Relaxed structures from a DFT study of P on C's site at the Si core of the basal 90° Shockley partial in SiC (P63mc)

They can include metastable forms and reference structures, such as a clean host or a free molecule. Learned potentials proposed many of the starting structures, and made any amorphous part.

The defect in the dipole's cell (C447PSi448, charge -1), relaxed in r2SCAN:
896
Lattice="19.5527 -20.1928 -1.5565 17.7566 20.1928 1.5522 0 0 12.3107" pbc="T T T"
Si 8.974 -2.386 -0.185
C 8.89 -5.505 -0.064
C 17.585 -17.961 -0.013
Si 19.375 -17.337 -0.006
C 19.459 -15.445 -0.011
Si 15.945 -14.792 -0.009
Si 21.246 -14.825 -0.012
C 15.975 -12.901 -0.011
C 21.289 -12.919 -0.012
Si 14.21 -12.275 -0.012
Si 19.516 -12.288 -0.011
Si 24.854 -12.314 -0.019
C 14.205 -10.4 -0.013
C 19.521 -10.394 -0.011
C 24.864 -10.402 -0.013
Si 12.43 -9.791 -0.014
Si 17.743 -9.765 -0.011
Si 23.081 -9.758 -0.012
Si 28.431 -9.774 -0.014
C 12.411 -7.916 -0.019
C 17.718 -7.872 -0.011
C 23.071 -7.846 -0.01
C 28.441 -7.846 -0.008
Si 8.884 -7.353 -0.035
Si 14.17 -7.283 -0.013
Si 19.486 -7.24 -0.01
Si 24.85 -7.204 -0.009
Si 30.242 -7.244 -0.005
C 14.128 -5.405 -0.009
C 19.431 -5.35 -0.008
C 24.819 -5.29 -0.004
C 30.275 -5.331 -0.001
Si 10.644 -4.887 -0.02
Si 5.411 -4.811 -0.022
Si 15.872 -4.748 -0.007
Si 21.194 -4.705 -0.009
Si 32.095 -4.701 -0.006
Si 26.602 -4.627 0.029
C 10.652 -3.056 -0.009
C 5.493 -2.926 -0.019
C 15.77 -2.857 0.001
C 21.075 -2.809 -0.009
C 32.218 -2.79 0.007
Si 13.986 -2.254 0.003
Si 3.794 -2.235 0.01
Si 19.256 -2.196 -0.004
Si 24.587 -2.108 0.033
C 13.781 -0.367 0.027
C 19.046 -0.311 -0.001
C 36.021 -0.302 -0.004
C 26.498 -2.686 0.115
C 4.057 -0.344 0.071
Si 5.933 0.246 0.123
Si 11.987 0.228 0.071
Si 30.516 -2.036 0.162
Si 27.15 0.551 0.378
Si 9.402 0.204 1.201
C 8.073 -3.028 1.362
Si 25.066 0.537 1.409
C 8.966 2.094 1.413
C 20.237 -17.978 1.533
C 22.123 -15.465 1.529
C 16.81 -15.428 1.527
Si 23.921 -14.851 1.523
Si 18.587 -14.81 1.527
C 13.328 -12.879 1.528
C 18.628 -12.91 1.527
C 23.957 -12.939 1.522
Si 16.861 -12.281 1.527
Si 22.181 -12.296 1.526
C 11.55 -10.409 1.526
C 16.861 -10.396 1.527
C 22.191 -10.393 1.527
C 27.538 -10.415 1.523
Si 9.774 -9.807 1.523
Si 15.085 -9.777 1.527
Si 20.408 -9.761 1.528
Si 25.759 -9.758 1.525
C 9.764 -7.943 1.511
C 15.062 -7.893 1.525
C 20.388 -7.861 1.529
C 25.761 -7.832 1.528
Si 11.529 -7.326 1.525
Si 16.822 -7.256 1.528
Si 22.163 -7.226 1.529
Si 27.548 -7.192 1.532
C 6.258 -5.457 1.515
C 11.508 -5.464 1.528
C 16.769 -5.37 1.531
C 22.112 -5.331 1.531
C 27.556 -5.263 1.543
Si 8.03 -4.877 1.457
Si 13.24 -4.787 1.529
Si 18.522 -4.726 1.532
Si 23.883 -4.676 1.536
Si 29.388 -4.664 1.541
C 2.894 -2.871 1.541
C 13.166 -2.896 1.541
C 18.406 -2.832 1.535
Si 6.375 -2.357 1.526
Si 11.394 -2.311 1.526
Si 16.605 -2.216 1.542
Si 21.918 -2.172 1.54
C 21.678 -0.289 1.535
C 33.385 -0.28 1.511
Si 19.882 0.331 1.543
Si 35.178 0.343 1.527
Si 29.937 0.429 1.544
C 14.378 2.177 1.55
C 19.716 2.223 1.543
C 24.901 2.391 1.55
Si 5.18 2.796 1.542
Si 10.749 2.756 1.516
Si 16.149 2.821 1.546
Si 21.46 2.869 1.542
Si 31.861 2.903 1.541
C 5.25 4.698 1.536
C 10.687 4.658 1.53
C 16.066 4.711 1.542
C 21.392 4.753 1.546
C 31.925 4.787 1.545
Si 7.055 5.305 1.509
Si 12.467 5.312 1.539
Si 17.836 5.355 1.543
Si 28.427 5.457 1.546
C 7.08 7.227 1.527
C 12.445 7.222 1.541
C 17.798 7.25 1.543
C 23.117 7.286 1.548
C 28.427 7.323 1.542
Si 10.654 7.846 1.538
Si 16.013 7.867 1.543
Si 21.341 7.889 1.545
Si 26.653 7.915 1.548
C 10.659 9.764 1.543
C 16.008 9.763 1.544
C 21.329 9.766 1.542
C 26.644 9.777 1.538
Si 14.231 10.397 1.543
Si 19.559 10.396 1.543
Si 24.869 10.383 1.54
C 14.254 12.305 1.546
C 19.573 12.287 1.544
C 24.866 12.25 1.535
Si 16.044 12.928 1.546
Si 21.349 12.899 1.542
C 16.101 14.822 1.548
C 21.392 14.78 1.543
Si 17.898 15.45 1.549
C 23.747 -2.782 1.55
C 29.464 -2.761 1.573
Si 33.163 -2.169 1.55
Si 27.654 -2.077 1.612
C 11.153 -0.422 1.592
C 1.349 -0.315 1.551
C 16.386 -0.331 1.559
Si 3.155 0.307 1.569
Si 14.565 0.284 1.583
C 3.356 2.195 1.55
C 30.083 2.306 1.561
Si 26.657 2.996 1.603
C 26.663 4.85 1.573
Si 23.144 5.408 1.553
C 18.014 17.345 1.555
Si 16.271 17.999 1.554
C 28.162 -0.232 1.724
C 6.747 -0.522 1.758
C 8.278 -0.528 2.472
Si 8.809 -2.357 2.905
Si 8.883 -7.34 3.045
C 8.879 -5.48 3.02
Si 10.618 -4.832 3.049
Si 24.673 -2.114 3.047
C 24.399 -0.233 3.005
C 30.827 -0.246 3.021
Si 7.94 2.719 2.972
C 7.955 4.641 3.026
C 17.578 -17.962 3.065
Si 19.368 -17.339 3.066
C 19.456 -15.445 3.067
Si 15.952 -14.783 3.066
Si 21.244 -14.821 3.067
C 15.981 -12.895 3.067
C 21.287 -12.918 3.064
Si 14.212 -12.277 3.069
Si 19.515 -12.287 3.066
Si 24.856 -12.313 3.058
C 14.207 -10.403 3.066
C 19.521 -10.393 3.067
C 24.867 -10.399 3.064
Si 12.433 -9.795 3.064
Si 17.742 -9.766 3.066
Si 23.084 -9.756 3.065
Si 28.432 -9.765 3.063
C 12.417 -7.926 3.059
C 17.718 -7.873 3.067
C 23.075 -7.843 3.067
C 28.443 -7.834 3.071
Si 14.172 -7.284 3.063
Si 19.486 -7.241 3.068
Si 24.857 -7.198 3.068
Si 30.238 -7.215 3.077
C 14.131 -5.407 3.064
C 19.43 -5.351 3.07
C 24.83 -5.286 3.068
C 30.269 -5.298 3.085
Si 5.412 -4.818 3.064
Si 15.871 -4.746 3.07
Si 21.193 -4.707 3.071
Si 32.094 -4.701 3.075
Si 26.62 -4.617 3.076
C 5.5 -2.941 3.072
C 10.575 -2.937 3.056
C 15.766 -2.853 3.078
C 21.067 -2.815 3.075
C 32.193 -2.803 3.082
C 26.57 -2.685 3.079
Si 3.79 -2.246 3.08
Si 13.976 -2.248 3.085
Si 19.253 -2.198 3.077
Si 30.42 -2.107 3.1
C 3.977 -0.35 3.11
C 13.695 -0.367 3.14
C 19.036 -0.314 3.074
C 36.012 -0.3 3.079
Si 5.766 0.243 3.144
Si 0.513 0.328 3.096
Si 17.239 0.312 3.087
Si 22.544 0.364 3.052
Si 32.573 0.369 3.054
C 6.069 2.132 3.067
C 11.659 2.118 3.086
C 17.064 2.205 3.082
C 22.347 2.25 3.081
C 32.712 2.26 3.076
C 27.52 2.379 3.146
Si 2.488 2.83 3.091
Si 13.449 2.78 3.089
Si 18.819 2.844 3.079
Si 24.065 2.934 3.102
Si 34.492 2.877 3.078
Si 29.273 3.004 3.093
C 13.376 4.679 3.08
C 18.738 4.731 3.081
C 24.028 4.804 3.101
C 29.299 4.856 3.084
Si 9.757 5.274 3.064
Si 15.155 5.333 3.082
Si 20.498 5.375 3.083
Si 25.782 5.444 3.108
Si 31.074 5.439 3.083
C 9.759 7.204 3.075
C 15.123 7.236 3.082
C 20.462 7.264 3.083
C 25.77 7.312 3.091
Si 7.977 7.857 3.07
Si 13.334 7.854 3.082
Si 18.683 7.878 3.082
Si 23.995 7.905 3.086
Si 29.313 7.919 3.082
C 13.335 9.76 3.083
C 18.673 9.765 3.082
C 23.984 9.771 3.08
Si 11.556 10.405 3.085
Si 16.9 10.398 3.082
Si 22.212 10.391 3.081
C 11.577 12.324 3.092
C 16.921 12.296 3.084
C 22.218 12.27 3.08
Si 13.372 12.943 3.086
Si 18.702 12.918 3.084
Si 23.992 12.869 3.073
C 13.42 14.843 3.088
C 18.757 14.807 3.087
Si 20.543 15.429 3.084
Si 15.233 15.463 3.089
C 15.356 17.36 3.096
Si 18.919 17.984 3.095
Si 11.817 0.219 3.187
Si 27.879 0.569 3.441
Si 8.338 0.214 4.294
C 8.059 -3.007 4.496
Si 29.968 0.547 4.471
C 8.796 2.08 4.502
C 20.234 -17.975 4.606
Si 22.04 -17.355 4.611
C 22.122 -15.461 4.603
C 16.808 -15.432 4.606
Si 23.919 -14.852 4.596
Si 18.588 -14.807 4.607
C 13.326 -12.888 4.607
C 18.628 -12.91 4.606
C 23.957 -12.938 4.597
Si 16.861 -12.28 4.607
Si 22.181 -12.295 4.602
C 11.55 -10.41 4.603
C 16.86 -10.395 4.606
C 22.191 -10.393 4.604
C 27.539 -10.411 4.599
Si 9.774 -9.809 4.598
Si 15.085 -9.774 4.605
Si 20.409 -9.76 4.605
Si 25.76 -9.754 4.602
C 9.765 -7.945 4.584
C 15.06 -7.89 4.604
C 20.391 -7.858 4.606
C 25.762 -7.829 4.606
Si 11.528 -7.323 4.589
Si 16.822 -7.256 4.606
Si 22.168 -7.221 4.606
Si 27.546 -7.181 4.61
C 6.259 -5.463 4.597
C 11.506 -5.459 4.582
C 16.768 -5.37 4.608
C 22.122 -5.323 4.607
C 27.538 -5.247 4.623
Si 8.021 -4.868 4.556
Si 13.246 -4.799 4.603
Si 18.521 -4.726 4.609
Si 23.9 -4.667 4.607
Si 29.343 -4.614 4.608
C 2.9 -2.867 4.621
C 13.18 -2.919 4.613
C 18.402 -2.833 4.613
C 23.804 -2.764 4.6
C 29.34 -2.636 4.605
Si 11.414 -2.365 4.626
Si 6.378 -2.297 4.608
Si 16.604 -2.217 4.617
Si 21.941 -2.17 4.604
Si 33.142 -2.169 4.609
C 1.369 -0.317 4.641
C 16.398 -0.331 4.624
C 21.684 -0.291 4.581
C 33.369 -0.28 4.608
Si 14.59 0.286 4.64
Si 19.883 0.329 4.603
Si 35.169 0.345 4.62
Si 25.111 0.394 4.602
C 3.37 2.19 4.634
C 14.393 2.18 4.623
C 19.714 2.221 4.617
C 24.951 2.289 4.632
C 30.139 2.395 4.619
Si 10.679 2.682 4.598
Si 5.201 2.784 4.63
Si 16.156 2.824 4.621
Si 21.456 2.867 4.618
Si 31.893 2.942 4.619
C 10.654 4.617 4.61
C 5.257 4.688 4.615
C 16.07 4.713 4.62
C 21.39 4.753 4.621
C 26.662 4.836 4.649
C 31.941 4.812 4.619
Si 7.062 5.291 4.587
Si 12.45 5.292 4.616
Si 17.838 5.356 4.62
Si 23.139 5.418 4.627
Si 28.426 5.452 4.632
C 7.082 7.22 4.605
C 12.436 7.212 4.618
C 17.799 7.251 4.621
C 23.114 7.292 4.625
C 28.427 7.32 4.623
Si 10.652 7.848 4.615
Si 16.014 7.868 4.62
Si 21.339 7.891 4.622
Si 26.653 7.915 4.627
C 10.657 9.766 4.62
C 16.009 9.763 4.621
C 21.328 9.768 4.62
C 26.644 9.775 4.616
Si 14.232 10.399 4.621
Si 19.558 10.396 4.621
Si 24.87 10.385 4.617
C 14.256 12.306 4.624
C 19.573 12.285 4.622
C 24.867 12.255 4.612
Si 16.045 12.928 4.624
Si 21.348 12.898 4.62
C 16.102 14.821 4.627
C 21.392 14.778 4.621
Si 17.899 15.452 4.627
C 18.017 17.348 4.635
Si 16.272 17.999 4.635
Si 27.377 -2.059 4.673
C 6.594 -0.402 4.687
Si 3.183 0.301 4.665
Si 26.665 2.975 4.674
C 11.023 -0.535 4.836
C 26.889 -0.229 4.797
C 9.482 -0.555 5.513
Si 8.974 -2.386 5.97
C 17.585 -17.961 6.14
Si 19.375 -17.336 6.148
C 19.459 -15.445 6.144
Si 15.945 -14.791 6.146
Si 21.245 -14.824 6.142
C 15.975 -12.901 6.144
C 21.289 -12.919 6.142
Si 14.21 -12.275 6.144
Si 19.516 -12.287 6.143
Si 24.855 -12.311 6.135
C 14.205 -10.4 6.143
C 19.521 -10.393 6.143
C 24.866 -10.397 6.14
Si 12.43 -9.791 6.141
Si 17.743 -9.765 6.144
Si 23.083 -9.755 6.142
Si 28.432 -9.766 6.139
C 12.411 -7.916 6.136
C 17.718 -7.872 6.144
C 23.075 -7.843 6.144
C 28.443 -7.834 6.145
Si 8.883 -7.353 6.12
Si 14.17 -7.283 6.143
Si 19.487 -7.24 6.145
Si 24.856 -7.198 6.145
Si 30.237 -7.214 6.135
C 8.89 -5.504 6.092
C 14.128 -5.406 6.146
C 19.431 -5.35 6.147
C 30.267 -5.297 6.133
Si 10.644 -4.887 6.136
Si 5.411 -4.811 6.134
Si 15.871 -4.748 6.148
Si 21.195 -4.705 6.145
Si 32.088 -4.691 6.142
C 10.652 -3.056 6.146
C 5.494 -2.926 6.137
C 21.074 -2.81 6.141
C 32.174 -2.782 6.136
Si 19.256 -2.197 6.148
Si 30.381 -2.101 6.099
C 24.227 -0.257 6.104
C 36.024 -0.304 6.148
C 30.644 -0.21 6.077
Si 22.482 0.354 6.129
Si 32.508 0.381 6.126
C 11.686 2.12 6.141
Si 7.95 2.72 6.09
C 7.958 4.643 6.125
Si 9.757 5.279 6.144
Si 7.978 7.859 6.146
C 24.827 -5.284 6.152
Si 26.617 -4.618 6.181
C 15.769 -2.857 6.156
C 26.562 -2.687 6.243
Si 13.985 -2.254 6.158
Si 3.795 -2.235 6.166
Si 24.635 -2.11 6.167
C 13.78 -0.367 6.183
C 4.058 -0.344 6.227
C 19.046 -0.311 6.152
Si 11.987 0.228 6.226
Si 0.507 0.329 6.165
Si 17.234 0.311 6.165
C 6.101 2.14 6.183
C 17.062 2.204 6.162
C 22.338 2.249 6.152
C 32.701 2.26 6.154
C 27.513 2.356 6.227
Si 13.461 2.793 6.153
Si 18.819 2.842 6.158
Si 24.06 2.936 6.154
Si 34.484 2.868 6.156
Si 29.27 2.96 6.172
C 13.381 4.686 6.155
C 18.738 4.73 6.159
C 24.026 4.806 6.159
C 29.292 4.828 6.167
Si 15.158 5.336 6.156
Si 20.498 5.374 6.16
Si 25.784 5.443 6.181
Si 31.065 5.424 6.16
C 9.759 7.206 6.152
C 15.124 7.238 6.158
C 20.462 7.263 6.161
C 25.769 7.311 6.168
Si 13.334 7.855 6.156
Si 18.683 7.878 6.16
Si 23.995 7.904 6.163
Si 29.313 7.919 6.16
C 13.335 9.76 6.158
C 18.673 9.764 6.16
C 23.984 9.771 6.157
Si 11.556 10.407 6.158
Si 16.9 10.397 6.16
Si 22.212 10.391 6.158
C 11.578 12.325 6.162
C 16.922 12.295 6.162
C 22.218 12.27 6.158
Si 13.373 12.944 6.163
Si 18.703 12.918 6.161
Si 23.992 12.866 6.153
C 13.424 14.844 6.167
C 18.759 14.807 6.164
Si 20.544 15.431 6.163
Si 15.233 15.466 6.166
C 15.347 17.363 6.169
Si 18.926 17.983 6.175
Si 5.934 0.246 6.279
Si 27.166 0.54 6.529
Si 9.402 0.205 7.356
C 8.073 -3.028 7.518
Si 8.03 -4.877 7.612
C 29.463 -2.761 7.649
Si 25.071 0.535 7.561
C 8.966 2.094 7.568
C 20.236 -17.978 7.687
C 22.123 -15.464 7.684
C 16.812 -15.425 7.682
Si 23.921 -14.851 7.677
Si 18.589 -14.808 7.682
C 13.328 -12.881 7.684
C 18.629 -12.909 7.683
C 23.957 -12.939 7.676
Si 16.861 -12.281 7.682
Si 22.181 -12.295 7.68
C 11.55 -10.409 7.681
C 16.861 -10.396 7.682
C 22.191 -10.393 7.68
C 27.538 -10.415 7.675
Si 9.774 -9.808 7.679
Si 15.085 -9.777 7.682
Si 20.408 -9.761 7.682
Si 25.759 -9.758 7.679
C 9.764 -7.943 7.666
C 15.062 -7.893 7.68
C 20.388 -7.86 7.683
C 25.761 -7.832 7.684
Si 11.529 -7.326 7.681
Si 16.822 -7.256 7.683
Si 22.163 -7.226 7.683
Si 27.548 -7.193 7.688
C 6.258 -5.457 7.671
C 11.508 -5.464 7.684
C 16.769 -5.37 7.686
C 22.112 -5.331 7.685
C 27.556 -5.263 7.703
Si 13.24 -4.787 7.684
Si 18.522 -4.726 7.686
Si 23.883 -4.677 7.685
Si 29.389 -4.664 7.679
C 2.895 -2.871 7.697
C 13.165 -2.897 7.697
C 18.406 -2.832 7.689
C 23.75 -2.782 7.68
Si 6.375 -2.357 7.681
Si 11.394 -2.311 7.681
Si 16.605 -2.216 7.696
Si 21.92 -2.172 7.683
Si 33.164 -2.168 7.661
C 11.153 -0.422 7.747
C 1.35 -0.315 7.706
C 16.386 -0.331 7.713
C 21.678 -0.29 7.682
C 33.383 -0.279 7.651
Si 3.155 0.307 7.724
Si 14.565 0.284 7.738
Si 19.882 0.331 7.694
Si 35.177 0.344 7.674
Si 29.929 0.433 7.668
C 3.356 2.195 7.705
C 14.378 2.177 7.705
C 19.716 2.223 7.696
C 30.083 2.309 7.706
C 24.903 2.388 7.706
Si 5.18 2.796 7.697
Si 10.749 2.756 7.671
Si 16.148 2.821 7.7
Si 21.46 2.868 7.693
Si 31.861 2.904 7.692
C 5.25 4.698 7.691
C 10.687 4.658 7.685
C 16.065 4.712 7.697
C 21.392 4.753 7.7
C 26.664 4.847 7.729
C 31.925 4.787 7.699
Si 7.055 5.306 7.664
Si 12.467 5.312 7.694
Si 17.835 5.355 7.698
Si 23.144 5.408 7.705
Si 28.427 5.456 7.704
C 7.08 7.228 7.681
C 12.444 7.223 7.696
C 17.798 7.25 7.698
C 23.117 7.286 7.702
C 28.427 7.322 7.699
Si 10.653 7.848 7.692
Si 16.013 7.867 7.698
Si 21.341 7.888 7.699
Si 26.653 7.915 7.704
C 10.657 9.765 7.695
C 16.009 9.762 7.699
C 21.329 9.766 7.698
C 26.644 9.777 7.694
Si 14.231 10.397 7.698
Si 19.559 10.396 7.699
Si 24.869 10.383 7.695
C 14.256 12.303 7.699
C 19.574 12.286 7.7
C 24.866 12.25 7.69
Si 16.045 12.927 7.7
Si 21.349 12.899 7.697
C 16.103 14.82 7.702
C 21.392 14.78 7.698
Si 17.899 15.449 7.703
C 18.019 17.344 7.708
Si 16.276 17.998 7.703
Si 27.653 -2.08 7.755
Si 26.659 2.991 7.76
C 6.747 -0.522 7.914
C 28.164 -0.237 7.895
C 8.278 -0.528 8.628
Si 30.555 -2.038 9.034
Si 8.809 -2.357 9.061
C 30.854 -0.205 9.139
Si 7.94 2.719 9.127
C 17.581 -17.959 9.22
Si 19.37 -17.338 9.221
C 19.457 -15.444 9.222
Si 15.953 -14.783 9.221
Si 21.245 -14.821 9.222
C 15.981 -12.896 9.223
C 21.288 -12.918 9.219
Si 14.212 -12.278 9.224
Si 19.516 -12.287 9.221
Si 24.855 -12.316 9.212
C 14.207 -10.403 9.222
C 19.521 -10.393 9.221
C 24.865 -10.403 9.217
Si 12.433 -9.795 9.219
Si 17.742 -9.766 9.222
Si 23.082 -9.759 9.22
Si 28.431 -9.773 9.216
C 12.417 -7.926 9.214
C 17.718 -7.873 9.222
C 23.071 -7.847 9.222
C 28.441 -7.847 9.224
Si 8.883 -7.34 9.2
Si 14.172 -7.284 9.218
Si 19.486 -7.241 9.222
Si 24.851 -7.205 9.222
Si 30.243 -7.245 9.216
C 8.879 -5.48 9.175
C 14.131 -5.406 9.219
C 19.43 -5.351 9.225
C 24.821 -5.293 9.224
C 30.278 -5.334 9.217
Si 5.411 -4.818 9.22
Si 10.618 -4.832 9.204
Si 15.871 -4.746 9.225
Si 21.192 -4.707 9.224
Si 32.099 -4.71 9.222
Si 26.604 -4.629 9.229
C 5.499 -2.941 9.228
C 10.575 -2.937 9.211
C 15.767 -2.853 9.233
C 21.07 -2.814 9.224
C 32.237 -2.809 9.21
C 26.509 -2.685 9.211
Si 3.789 -2.245 9.236
Si 13.977 -2.248 9.241
Si 19.254 -2.197 9.229
Si 24.63 -2.111 9.182
C 19.037 -0.313 9.227
C 36.009 -0.298 9.23
C 24.38 -0.229 9.155
Si 0.512 0.328 9.25
Si 17.239 0.312 9.241
Si 22.533 0.367 9.202
Si 32.594 0.39 9.196
C 6.069 2.132 9.222
C 11.66 2.118 9.241
C 17.064 2.205 9.237
C 22.342 2.253 9.235
C 32.72 2.271 9.228
Si 2.488 2.83 9.246
Si 13.449 2.78 9.244
Si 18.818 2.845 9.234
Si 34.497 2.883 9.232
Si 29.275 2.991 9.249
C 7.955 4.641 9.181
C 13.376 4.679 9.235
C 18.738 4.731 9.236
C 29.301 4.848 9.24
Si 9.757 5.274 9.219
Si 15.155 5.333 9.237
Si 20.498 5.376 9.237
Si 31.074 5.436 9.238
C 9.759 7.204 9.23
C 15.123 7.236 9.237
C 20.462 7.264 9.238
C 25.77 7.312 9.246
Si 7.977 7.857 9.223
Si 13.334 7.854 9.237
Si 18.683 7.878 9.237
Si 23.995 7.904 9.241
Si 29.313 7.919 9.238
C 13.335 9.76 9.237
C 18.673 9.765 9.237
C 23.984 9.771 9.235
Si 11.556 10.405 9.232
Si 16.9 10.397 9.238
Si 22.212 10.391 9.236
C 11.577 12.323 9.23
C 16.921 12.296 9.24
C 22.218 12.27 9.235
Si 13.372 12.943 9.235
Si 18.702 12.918 9.239
Si 23.992 12.868 9.229
C 13.42 14.844 9.236
C 18.757 14.807 9.242
Si 20.543 15.429 9.24
Si 15.233 15.463 9.239
C 15.356 17.36 9.236
Si 18.919 17.983 9.249
C 13.695 -0.367 9.295
C 3.976 -0.35 9.266
Si 5.766 0.243 9.3
Si 11.817 0.219 9.342
C 27.52 2.372 9.305
Si 24.059 2.94 9.252
C 24.025 4.809 9.253
Si 25.782 5.444 9.262
Si 27.879 0.561 9.599
Si 8.338 0.214 10.45
Si 29.976 0.516 10.632
C 9.766 -7.945 10.739
Si 11.528 -7.323 10.744
C 11.506 -5.459 10.737
Si 8.021 -4.868 10.711
C 8.058 -3.007 10.651
C 21.678 -0.289 10.736
C 8.795 2.08 10.658
Si 7.062 5.29 10.742
C 20.234 -17.974 10.762
Si 22.04 -17.355 10.767
C 22.122 -15.461 10.758
C 16.811 -15.429 10.762
Si 23.919 -14.852 10.752
Si 18.59 -14.805 10.763
C 13.326 -12.889 10.763
C 18.629 -12.908 10.761
C 23.957 -12.939 10.753
Si 16.861 -12.28 10.762
Si 22.181 -12.296 10.758
C 11.551 -10.41 10.758
C 16.861 -10.395 10.761
C 22.19 -10.394 10.759
C 27.537 -10.416 10.754
Si 9.775 -9.809 10.754
Si 15.085 -9.774 10.76
Si 20.408 -9.761 10.761
Si 25.754 -9.765 10.757
C 15.061 -7.89 10.759
C 20.389 -7.859 10.761
C 25.748 -7.847 10.761
Si 16.822 -7.256 10.761
Si 22.165 -7.224 10.762
Si 27.528 -7.219 10.766
C 6.258 -5.463 10.752
C 16.768 -5.37 10.764
C 22.117 -5.325 10.763
C 27.508 -5.295 10.778
Si 13.247 -4.799 10.758
Si 29.336 -4.836 10.762
Si 18.522 -4.725 10.765
Si 23.892 -4.67 10.762
C 2.897 -2.866 10.776
C 13.18 -2.919 10.768
C 18.405 -2.832 10.768
C 23.789 -2.763 10.756
P 29.282 -2.578 10.752
Si 11.414 -2.365 10.781
Si 6.378 -2.297 10.763
Si 16.606 -2.216 10.772
Si 21.931 -2.169 10.759
Si 33.151 -2.158 10.763
Si 27.095 -1.984 10.833
C 6.594 -0.402 10.843
C 1.366 -0.316 10.797
C 16.399 -0.33 10.779
C 33.37 -0.27 10.762
Si 3.182 0.301 10.821
Si 14.591 0.286 10.795
Si 19.88 0.33 10.758
Si 35.173 0.348 10.775
Si 25.063 0.426 10.754
C 3.369 2.19 10.789
C 14.394 2.18 10.778
C 19.711 2.222 10.772
C 24.935 2.307 10.787
C 30.143 2.373 10.775
Si 10.679 2.682 10.753
Si 5.201 2.784 10.785
Si 16.156 2.824 10.776
Si 21.453 2.869 10.772
Si 31.895 2.938 10.776
Si 26.66 2.976 10.827
C 10.654 4.617 10.765
C 5.257 4.688 10.77
C 16.07 4.713 10.775
C 21.389 4.754 10.776
C 26.661 4.836 10.804
C 31.941 4.809 10.775
Si 12.45 5.292 10.772
Si 17.838 5.356 10.775
Si 23.138 5.42 10.782
Si 28.427 5.447 10.787
C 7.082 7.219 10.759
C 12.437 7.211 10.773
C 17.799 7.251 10.776
C 23.113 7.293 10.78
C 28.427 7.316 10.779
Si 10.653 7.847 10.769
Si 16.014 7.868 10.775
Si 21.339 7.891 10.777
Si 26.653 7.914 10.782
C 10.659 9.765 10.772
C 16.008 9.763 10.776
C 21.327 9.768 10.775
C 26.644 9.775 10.771
Si 14.231 10.399 10.776
Si 19.558 10.397 10.776
Si 24.87 10.385 10.772
C 14.254 12.308 10.777
C 19.573 12.286 10.777
C 24.867 12.255 10.767
Si 16.044 12.929 10.778
Si 21.348 12.898 10.775
C 16.1 14.824 10.781
C 21.391 14.778 10.777
Si 17.898 15.453 10.782
C 18.013 17.349 10.788
Si 16.267 18.001 10.784
C 26.824 -0.174 10.947
C 11.023 -0.535 10.991
C 9.482 -0.555 11.668
Si 7.949 2.72 12.245
C 24.21 -0.251 12.264
C 30.694 -0.178 12.272
Si 0.505 0.329 12.321
Si 17.234 0.311 12.322
Si 22.469 0.358 12.289
Si 32.535 0.398 12.295
C 6.1 2.14 12.338
C 11.686 2.12 12.297
C 17.062 2.204 12.318
C 22.332 2.252 12.309
C 32.71 2.269 12.313
Si 13.461 2.793 12.308
Si 18.818 2.842 12.315
Si 24.052 2.944 12.313
Si 34.49 2.873 12.312
Si 29.272 2.95 12.328
C 7.958 4.643 12.281
C 13.381 4.686 12.311
C 18.738 4.73 12.315
C 24.023 4.81 12.316
C 29.293 4.821 12.322
Si 9.758 5.279 12.3
Si 15.158 5.336 12.312
Si 20.498 5.374 12.316
Si 25.783 5.445 12.336
Si 31.065 5.421 12.315
C 9.76 7.206 12.307
C 15.124 7.237 12.313
C 20.462 7.263 12.316
C 25.769 7.312 12.323
Si 7.978 7.856 12.302
Si 13.335 7.853 12.311
Si 18.683 7.878 12.316
Si 23.994 7.904 12.319
Si 29.314 7.919 12.315
C 13.336 9.758 12.313
C 18.672 9.765 12.315
C 23.984 9.771 12.312
Si 11.557 10.4 12.313
Si 16.899 10.398 12.315
Si 22.212 10.391 12.314
C 11.578 12.317 12.317
C 16.92 12.296 12.317
C 22.218 12.27 12.313
Si 13.372 12.941 12.318
Si 18.702 12.919 12.317
Si 23.992 12.866 12.308
C 13.422 14.847 12.322
C 18.757 14.808 12.319
Si 20.543 15.431 12.318
Si 15.233 15.468 12.321
C 15.346 17.366 12.324
Si 18.921 17.984 12.33
C 27.509 2.359 12.38
